crystal  case  method  remark  result
α-Al2O3  H_i-Mg_Al pair, net spin 1 μB at charge -1 and 0 μB at charge -2, in a metastable form at charge -1  r2SCAN  one charge is never the lowest (negative U); the pair isn't bound at some charges; such energies were too low in their lab check  Eem for electron capture at q = -1 (vertical, if radiative) 0.22 eV; vertical electron photoionization energy of the defect in charge state -2 5.03 eV; Eem^vert (h⁺ capture, initial q = -2) 2.12 eV; vertical valence-band-to-defect transition energy, initial charge -1 6.93 eV
4H-CSi  Ru_Si, on the hexagonal site of Si, net spin 1 μB at charge +1 and 0 μB at charge 0  HISS  such values missed their lab check  Eem for electron capture at q = +1 (vertical, if radiative) 2.52 eV; vertical electron photoionization energy of the defect in charge state 0 3.05 eV; Eem^vert (h⁺ capture, initial q = 0) 0.64 eV; vertical valence-band-to-defect transition energy, initial charge +1 1.16 eV